bilayer of H-WSTe (Te-W-S from the bottom) on WSe2 with its upper layer shifted 7/12 of the cell's long diagonal from AbA AbA stacking, sites lettered from the bottom, anions in capitals, strained to a common lattice, AbA BcB is at 1/3 by r²SCAN+rVV10 (remark: not checked against measurements) => energy relative to AbA BcB stacking 2.07 meV per unit cell, van der Waals gap (distance between facing atomic planes) 3.537 angstrom, electrostatic potential jump from the vacuum below to the vacuum above -1360.6 mV